- amorphous SiO2 with 4.1×10¹⁴ OH/cm², reaction C5H13O2Si* + H* → C3H8 + C2H6O2Si* at a full inhibitor layer of trimethoxy(propyl)silane (bound by Si(nPr)(OMe)3 + H* → SiC5H13O2* + CH4O; 2.8 per nm²), surface cell area 1.45 nm²: transition-state theory on rev-vdW-DF2//r2SCAN+rVV10 (remark: r2SCAN+rVV10 missed its lab check on layers' densities and losses; a higher saddle may lie on the way; one patch of a glass that a learned potential made; the slab has a lower form) Arrhenius activation energy for the forward reaction (250 °C) 2.44 eV, log10(kf/s⁻¹) at 250 °C -10.9, decadic logarithm of the reverse reaction rate constant, k in s⁻¹, at 250 °C -19.7
- clean NiSi(010) (Pnma setting, b the shortest axis), Cl atom (in AlCl2; bonded to Al, and to Ni of the surface) of reacted AlMeCl2 (split into AlCl2 (on Ni and Si) and CH3 (on Si)), 0.89 nm⁻² coverage: RPBE ΔSCF on r2SCAN+rVV10 geometries (remark: its lab check passed, but had no case like this; the thin slab distorts; the surface is metastable, as it has a lower form; other products may be lower) chlorine 2p3/2 electron binding energy below the Fermi level after calibration against a single experimental peak 198.57 eV
- a-In–Ga–Zn–O with cation ratio In:Ga:Zn = 1:2:1, O atom (bonded to 2 Ga and 1 Zn; 2.75 Å from the defect) at interstitial H (charge +1; as a hydroxyl; nearest metals Zn at 2.5 Å, Zn at 2.5 Å, Zn at 2.5 Å, Ga at 3.2 Å and Ga at 3.2 Å): HSE06 on r2SCAN geometries (remark: such values missed their lab check; a learned potential made the glass) nuclear quadrupole coupling constant C_Q of ¹⁷O 5.34 MHz
- initially bare Ir(111), after adsorbing 7.9 H per nm², 0.76 nm² cell: r2SCAN+rVV10 ⟨q_Bader⟩, added H, CN_Ir = 1 -0.06 e, mean H-Ir bond length for added H bonded to 1 Ir 1.584 Å
- third transition state in the aqueous cleavage of the Si-N bond of Si(NHSiH3)2(OH)-NHSiH3 (a cluster model of silicon nitride) by NH2OH (by its O), 3 further explicit waters, etchant at 1 mol/L, associative path; at this point: Si-N breaks: ωB97M-V/SMD//B3LYP-D4 Si–N(leaving group) Wiberg bond index 0.16, IAO atomic charge at the Si centre 1.79 e, IAO atomic charge on the departing N atom -0.99 e
- an isolated pair of neutral Ni and Pb atoms, lowest electronic state found, head-on collision, by centre-of-mass energy: scalar-relativistic Hartree-Fock (remark: not checked against measurements) apsis of the collision at 1000 eV 0.668 Å, apsis of the collision at 3000 eV 0.491 Å
- an isolated pair of neutral Sr and W atoms, lowest electronic state found, head-on collision, by centre-of-mass energy: scalar-relativistic MP2 (remark: not checked against measurements; lacks spin-orbit coupling, which matters here; less sure, as one determinant describes the pair poorly) apsis of the collision at 1 eV 2.287 Å
- Ni adatom on Si-terminated fluorite NiSi2(111), lowest-energy termination, no surface reconstruction: r2SCAN meta-GGA (remark: this method missed its lab check on pure metals' adatoms; a lower path may exist; this ideal face wouldn't be stable in equilibrium) activation energy for migration 1.58 eV
- amorphous indium-zinc oxide (1:3 In:Zn), O atom (bonded to 2 In and 2 Zn at 1.94 to 2.15 Å), quenched structure 4, no defects: LAK on r2SCAN geometries (remark: such values missed their lab check; a learned potential made the glass; the sign means little, as η is near 1) nuclear quadrupole coupling constant C_Q of ¹⁷O -1.94 MHz
- hydrolysis of the Si-Si bond in Si(OH)3-SiH2OH (a cluster model of silicon) in aqueous solution, associative route in pure H₂O, 3 explicit waters in addition to the reactants: LC-ωPBE-D3(BJ)/SMD//B3LYP-D4 (remark: this method missed its lab check; the change with temperature is unreliable) log₁₀(k_TST/s⁻¹) per bond (pure H₂O, 80 °C) -6.8, log₁₀(k_TST/s⁻¹) per bond (pure H₂O, 160 °C) -5.0
- the I2 stacking fault on (0001) in a random hcp Ru0.917Pt0.083 alloy, without segregation: RPBE on r2SCAN geometries (remark: the same calculation in r2SCAN missed its lab check) areal fault energy 447 mJ/m²
- ZrO2 (T phase, P42/nmc symmetry), unstrained: r2SCAN+rVV10 (remark: this method missed its lab check) total energy difference with respect to the polar Pca2_1 polymorph 26.8 meV per formula unit